r2SCAN gives monoclinic Be1 F4 Ge1 (space group P21/m, no. 11) an E_form of -2.81 eV atom⁻¹.
r2SCAN predicts that orthorhombic Ga1 O8 Ta1 Ti2 (space group Pmmm, no. 47) has a crystallographic density D_x of 6.14 g/cc, an energy relative to competing phases of 55 meV per atom and a cohesive energy (E_coh) of 6.53 eV atom⁻¹.